Computed values

- Pb3V2O8 (space group R-3m): r2SCAN shifted to the HSE06 gap refractive index at 589 nm (across c) 2.39, refractive index at 589 nm (along c) 2.42
- tetragonal Au4AgPd3 (space group No. 139): r²SCAN colour CIELAB (L*) 80, colour CIELAB (a*) 2, colour CIELAB (b*) 7, colour CIELAB (C*) 7
- BaYAuTe3 (space group P21/m): r2SCAN+rVV10 shear modulus 17.7 GPa, Young's modulus 45.9 GPa, Poisson ratio 0.30, density 6.81 g/cm³, hydrostatic bulk modulus 37.0 GPa, universal anisotropy index 1.4
- orthorhombic ThSiH (space group No. 63): r²SCAN states at the Fermi level 0.41 per eV per atom
- Fe4CoNi (space group C2/m): r²SCAN nearest neighbours (Fe–Co) 2.45 Å, nearest neighbours (Fe–Ni) 2.46 Å
- trigonal Fe2Rb3Cl9 (space group No. 164): r2SCAN+U+rVV10 net moment 0.0 μB/atom
- Ca6BiO8 (space group Fm-3m): r²SCAN mean interband ε2 from 800 to 2500 nm 0.00
- Sr2Ca2Sb2S (space group I4/mmm): r2SCAN+rVV10 shifted to the HSE06 gap refractive index at 589 nm (across c) 3.56, refractive index at 589 nm (along c) 3.33
- PbUBr6 (space group C2/c): HSE06 computed least direct gap 2.78 eV
- cubic LaSb3 (space group No. 221): r2SCAN+rVV10 interband ε2 (0.5 eV) 36, interband ε2 (0.75 eV) 67, interband ε2 (1 eV) 40, interband ε2 (1.25 eV) 26, interband ε2 (1.5 eV) 20, interband ε2 (2 eV) 24
- orthorhombic CrBeRbTe3 (space group No. 63): HSE06 computed band gap 0.0 eV
- cubic NbTaBa2O6 (space group No. 225): r²SCAN states at the Fermi level per eV per atom of its element (Ba 5d) 0.061, states at the Fermi level per eV per atom of its element (Ta 5d) 0.70, states at the Fermi level per eV per atom of its element (Nb 4d) 1.59, states at the Fermi level per eV per atom of its element (O 2p) 0.065
- tetragonal IrRh3Ca2Sb4 (space group No. 115): r²SCAN computed band gap 0.0 eV
- triclinic TiIn2TlI6 (space group No. 1): r2SCAN+U+rVV10 mean electron mass 3.20 m_e
- monoclinic PdLaSi (space group No. 14): r²SCAN mean Bader charge (La) 1.53 e, mean Bader charge (Pd) -1.02 e, mean Bader charge (Si) -0.52 e
- tetragonal Sn4PtNi3Sr2 (space group No. 115), 119Sn Mössbauer spectrum: r²SCAN mean isomer shift against CaSnO3 or SnO2 1.78 mm/s
- Ba3Sr4Mg (space group P4/mmm): r²SCAN density 2.93 g/cm³
- monoclinic Ga2VTa8 (space group No. 12): r²SCAN quadrupole coupling size (Ga) 4.13 MHz, highest NQR line (Ga) 2.19 MHz
- Sc6Sn2CO (space group Fm-3m): r²SCAN volume 18 Å³/atom
- orthorhombic Ga3CuRh4 (space group No. 47): r²SCAN volume 13 Å³/atom
- monoclinic Mn2YLaSi2C (space group No. 8): r²SCAN plasma frequency 0.90 eV, rms Fermi velocity 1.71 ×10⁵ m/s, resistivity times mean free path 115 ×10⁻¹⁶ Ω m², lowest plasma frequency 0.80 eV, highest plasma frequency 1.01 eV, resistivity times mean free path along best axis 102 ×10⁻¹⁶ Ω m²
- rhombohedral Zn2CuCa (space group No. 160): r²SCAN energy of formation -0.2 eV/atom
- RbBaPO4 (space group Pnma): r²SCAN electron density of states mass 0.48 m_e, effective density of conduction states at 300 K 8.4e+18 per cm³, distance to the next conduction band 0.67 eV, hole mass 6.9 m_e, hole density of states mass 11 m_e, effective density of valence states at 300 K 8.6e+20 per cm³
- hexagonal Ga3Ir2NiZr3 (space group No. 189): r²SCAN wavelength (dip in reflectance) 560 nm, reflectance (dip in reflectance) 48 %
- monoclinic ScAgRbBr5 (space group No. 15): HSE06 computed least direct gap 3.50 eV, computed band gap with spin-orbit coupling 3.46 eV
- TaV5Ir2 (space group P-4m2): r²SCAN (remark: metallic, and in good metals electrons carry most of the heat) electronic thermal conductivity by Wiedemann Franz at 300 K 40 W/(m K), bulk over shear modulus 1.94, longitudinal sound speed 5.96 km/s, transverse sound speed 3.30 km/s, mean sound speed 3.67 km/s, Debye temperature 453 K, minimum lattice thermal conductivity 1.2 W/(m K)
- rhombohedral Mn2HgCs3Cl9 (space group No. 166): HSE06 computed band gap 3.8 eV
- trigonal Bi2CaO6 (space group No. 162): r²SCAN mean Bader charge (Ca) 1.68 e, mean Bader charge (Bi) 2.60 e, mean Bader charge (O) -1.14 e
- CaLaCu2 (space group Fm-3m): r²SCAN mean Bader charge (Ca) 1.28 e, mean Bader charge (La) 1.19 e, mean Bader charge (Cu) -1.24 e
- tetragonal AlRu5Ta4 (space group No. 123): r²SCAN colour CIELAB (L*) 77, colour CIELAB (a*) -1, colour CIELAB (b*) -3, colour CIELAB (C*) 3
- trigonal PuYCsI6 (space group No. 149): r2SCAN+U other spins edge below the valence band top 3.13 eV, other spins edge above the conduction band bottom 0.15 eV
- cubic Sc4Ag3AcO12 (space group No. 204): r²SCAN electrons per atom (filled shells, Ac 5f) 0.4, band centre from the valence band top (filled shells, Ac 5f) -2.00 eV, electrons per atom (filled shells, O 2p) 4.9, band centre from the valence band top (filled shells, O 2p) -1.94 eV